{"formula": "fresnoite-type Rb₂V₃O₈", "xc": "r2SCAN+U, with HSE06's ε∞", "largest longitudinal piezoelectric voltage coefficient [mV m/N]": 200.2, "largest coupling of a longitudinal thickness vibration [%]": 4.9, "largest coupling of a shear thickness vibration [%]": 10.5, "largest harvesting figure e31,f²/ε [GPa]": 0.9}